crystal	space group	functional	G-modulus [GPa]	Young's modulus [GPa]	experiment
La4Ta2O11	P42/n	r²SCAN	41	110	-
hexagonal Hf3N2Sn	P6_3/mmc	r²SCAN	112	280	-
tetragonal Co4HfSi2	P4_2/mnm	r²SCAN	78	205	-
Sc8Ti13C19	P-3	r²SCAN	132	312	-
MgB16N16	R3m	r²SCAN	358	807	-
orthorhombic GaPdRh	Pnma	r²SCAN	57	157	-
trigonal TiO2 (titanium(IV) oxide)	P321	GGA-PBEsol	99	258	TiO2 (phase not stated): Young's modulus = 280 GPa (typical, dense ceramic); TiO2 (tetragonal): shear modulus = 113 GPa (293 K, polycrystal average from single-crystal data)
rhombohedral C16Ge8Ta11Ti9	R-3m	r²SCAN	139	344	-